Calculated properties

| Crystal | Space group | Theory | Result |
|---|---|---|---|
| Bi4As2S3 | C2/m | r2SCAN+rVV10 | theoretical density 7.30 g/cm^3; formation energy with respect to competing phases 46 meV atom⁻¹; E_coh per atom 3.06 eV/atom |
| GaFe2Ti2C3 | P6_3/mmc | DFT-PBEsol | theoretical density 6.42 g/cm^3; formation energy with respect to competing phases -23 meV atom⁻¹; density of states at the Fermi energy 0.46 per eV per atom |
| RuCo4La | Cmmm | DFT-PBEsol | theoretical density 9.14 g/cm^3; density of states at the Fermi energy 1.75 per eV per atom |
| Ti3Li2K2Te6 | R-3m | DFT-r2SCAN | theoretical density 4.57 g/cm^3; formation energy with respect to competing phases 65 meV atom⁻¹; E_coh per atom 3.50 eV/atom; density of states at the Fermi energy 0.29 per eV per atom |